Simulation summary

When Sc4Ni2Rh [R-3m] is calculated with DFT (r2SCAN), the width of hyperbolic range is 0.00 eV and the mean interband ε2 from 800 to 2500 nm is 36.